Calculated properties

r2SCAN+rVV10 gives rhombohedral KSn₂P₂ (space group R3̄m) a formation energy of -0.33 eV atom⁻¹.
r2SCAN+rVV10 gives orthorhombic Ba₃PtS₂ (space group Immm) a distance between the nearest barium and sulfur atoms of 3.18 Å and a distance between the nearest barium and platinum atoms of 3.19 Å.
r2SCAN+rVV10 gives monoclinic K₂BaSrCl₆ (space group P2₁/c) a Ba quadrupolar coupling constant C_Q (absolute value) of 12.7 MHz, a highest Ba NQR frequency of 6.92 MHz, an electric field gradient V_zz at Sr of 1.38 ×10²¹ V/m², a Sr quadrupolar asymmetry parameter η_Q of 0.55, a Sr quadrupolar coupling constant C_Q (absolute value) of 10.2 MHz and a highest Sr NQR frequency of 1.66 MHz.
r2SCAN gives Pd2Zn (space group I4/mmm) an electric field gradient V_zz at Pd of 1.55 ×10²¹ V/m², a Pd quadrupolar asymmetry parameter η_Q of 0.00, a Pd quadrupolar coupling constant C_Q (absolute value) of 24.8 MHz, a highest Pd NQR frequency of 7.44 MHz, an electric field gradient V_zz at Zn of -0.87 ×10²¹ V/m² and a Zn quadrupolar asymmetry parameter η_Q of 0.00.
r2SCAN gives orthorhombic TbAl (space group Pbcm) a K_0 of 68 GPa.
r2SCAN gives Mg3SeS2 (space group Cc) a C46 of -9.0 GPa.
r2SCAN predicts that Y8BSe3S4 (space group R-3m) has a calculated band gap of 0.00 eV.
r2SCAN predicts that TlAgRhF6 (space group P312) has an electric field gradient V_zz at Tl of -1.25 ×10²¹ V/m², a Tl quadrupolar asymmetry parameter η_Q of 0.57, an electric field gradient V_zz at Ag of 2.91 ×10²¹ V/m², an Ag quadrupolar asymmetry parameter η_Q of 0.59, an electric field gradient V_zz at Rh of -19.1 ×10²¹ V/m² and a Rh quadrupolar asymmetry parameter η_Q of 0.03.
r2SCAN predicts that tetragonal Sc₂Pt₉Zn (space group P4/mmm) has a DOS(E_F) (with SOC) of 0.76 per eV per atom and an E_coh with spin-orbit coupling of 5.50 eV atom⁻¹.
r2SCAN+rVV10 gives orthorhombic Rb₂LiAlP₂ (space group Ibam) an E(VB) − E(VB−1) of 0.42 eV.
r2SCAN gives monoclinic MgZr₂Se₄ (space group P2/m) a real permittivity ε′ at 633 nm of 7.8 and an Im(ε) at 633 nm of 2.4.
r2SCAN+U predicts that monoclinic PbCu₂F₆ (space group C2/m) has a n(Pb 6s) per atom summed over filled states of 1.9, a VBM-referenced center of mass of the occupied Pb 6s partial DOS of -4.54 eV, a n(Pb 6p) per atom summed over filled states of 0.6, a VBM-referenced center of mass of the occupied Pb 6p partial DOS of -3.68 eV, a n(Cu 3d) per atom summed over filled states of 9.1 and a VBM-referenced center of mass of the occupied Cu 3d partial DOS of -3.04 eV.
r2SCAN+rVV10 predicts that Ba3As (space group R-3m) has an electric field gradient V_zz at As of 3.05 ×10²¹ V/m², an As quadrupolar asymmetry parameter η_Q of 0.00, an As quadrupolar coupling constant C_Q (absolute value) of 22.9 MHz and a highest As NQR frequency of 11.5 MHz.
r2SCAN+rVV10 shifted to the HSE06 gap predicts that PaOCl (space group C2/m) has a long-wavelength limit of the optical refractive index n_∞ of 3.34, an optical dielectric constant of 11.2, a n(589 nm) of 2.76, a birefringence Δn at long wavelengths of 0.651, a Δn(589 nm) of 0.622 and an E_onset (direct absorption, α = 1/μm) of 1.25 eV.
r2SCAN gives hexagonal Ta₅Al₄ (space group P6₃/mcm) an ε″ (interband, 0.5 eV) of 57, an ε″ (interband, 0.75 eV) of 50, an ε″ (interband, 1 eV) of 40, an ε″ (interband, 1.25 eV) of 36, an ε″ (interband, 1.5 eV) of 29 and an ε″ (interband, 2 eV) of 20.
r2SCAN predicts that orthorhombic Lu(SeO₃)Cl (space group Pnma) has an electric field gradient V_zz at Lu of -13.9 ×10²¹ V/m², a Lu quadrupolar asymmetry parameter η_Q of 0.44, a Lu quadrupolar coupling constant C_Q (absolute value) of 1170 MHz, a highest Lu NQR frequency of 246 MHz, an electric field gradient V_zz at Se of -35.9 ×10²¹ V/m² and a Se quadrupolar asymmetry parameter η_Q of 0.16.
r2SCAN gives V4Mo3Cr (space group P4/mmm) an absorptive part ε_2 of the interband dielectric function averaged from 800 to 2500 nm of 41.
r2SCAN gives tetragonal Y₂TiInN (space group P4/mmm) an absorptive part ε_2 of the interband dielectric function averaged from 800 to 2500 nm of 20.
r2SCAN predicts that monoclinic Ba₂PdCu₂ (space group C2/m) has a ratio of absorption cross-section to particle volume for a small sphere suspended in water at wavelengths of 400 to 700 nm of 22 μm²/μm³ and a ratio of absorption cross-section to particle volume for a small sphere suspended in water at wavelengths of 700 to 1350 nm of 8.2 μm²/μm³.
r2SCAN predicts that tetragonal MnFeRh₁₄ (space group P4/mmm) has an average QTAIM atomic volume of Mn of 9.8 Å³, an average QTAIM atomic volume of Fe of 10.0 Å³ and an average QTAIM atomic volume of Rh of 14.2 Å³.
r2SCAN+rVV10 gives triclinic C₁₆H₉NO₂S (space group P1̄) a conduction-band density-of-states effective mass of 2.5 m_0, an electron effective density of states (Nc) at 300 K of 9.7e+19 per cm³, an energy of the next conduction band above the lowest one of 0.34 eV, a valence-band hole effective mass of 3.7 m_0, a hole DOS mass m_dh of 4.0 m_0 and a hole effective density of states (Nv) at 300 K of 2e+20 per cm³.
r2SCAN+U gives AgPu(PO4)2 (space group P-1) a n(Ag 4d) per atom summed over filled states of 9.4, a VBM-referenced center of mass of the occupied Ag 4d partial DOS of -2.91 eV, a n(Pu 6d) per atom summed over filled states of 1.3, a VBM-referenced center of mass of the occupied Pu 6d partial DOS of -4.41 eV, a n(Pu 5f) per atom summed over filled states of 4.7 and a VBM-referenced center of mass of the occupied Pu 5f partial DOS of -1.75 eV.
r2SCAN predicts that tetragonal VMnRh₂ (space group P4/mmm) has a C11 of 223 GPa, a C12 of 123 GPa, a C13 of 165 GPa, a C33 of 282 GPa, a C44 of 104 GPa and a C66 of 110 GPa.
r2SCAN gives rhombohedral Ir₃PtB₃ (space group R3̄) a reflectivity (450 nm) of 47 %, a reflectivity (550 nm) of 54 %, a reflectivity (633 nm) of 57 % and a reflectivity (650 nm) of 58 %.
r2SCAN gives hexagonal ScMn₆Ge₆ (space group P6/mmm) a ρλ along the worst axis of 90.5 ×10⁻¹⁶ Ω m².
r2SCAN gives tetragonal Ca₂AgZn (space group P4/mmm) a ħω_p (intraband, unscreened) of 6.15 eV, a smallest principal value of unscreened ħω_p of 5.94 eV, a lowest plasmon excitation energy of 7.08 eV, a plasmonic quality factor −ε_1/ε_2 at 633 nm of 0.58, an absorptance averaged over the solar spectrum in the opaque limit of 29 % and a daylight transmission at 10 nm thickness of 50 %.
r2SCAN+rVV10 predicts that rhombohedral Ca₂BiAt (space group R3̄m) has an electric field gradient V_zz at Ca of 1.53 ×10²¹ V/m², a Ca quadrupolar asymmetry parameter η_Q of 0.00, a Ca quadrupolar coupling constant C_Q (absolute value) of 1.51 MHz, a highest Ca NQR frequency of 0.323 MHz, an electric field gradient V_zz at Bi of 10.8 ×10²¹ V/m² and a Bi quadrupolar asymmetry parameter η_Q of 0.00.
HSE06 predicts that orthorhombic CaUO₃ (space group Pmma) has a calculated band gap of 2.29 eV.
HSE06 predicts that orthorhombic Pd₇S₄ (space group P2₁2₁2) has a calculated band gap of 0.00 eV.
r2SCAN+rVV10 gives KInPaCl6 (space group P-31c) an electron effective mass in the ab plane of 26 m_0 and an electron effective mass along c of 21 m_0.
r2SCAN shifted to the HSE06 gap predicts that tetragonal Rb₂TlBiO₄ (space group I4̄) has an ordinary-ray index of refraction at a wavelength of 589 nm of 2.66 and a refractive index along the c axis at 589 nm of 2.53.
r2SCAN+rVV10 gives monoclinic C₂₀H₁₅NS (space group P2₁) an E(VB) − E(VB−1) of 0.00 eV.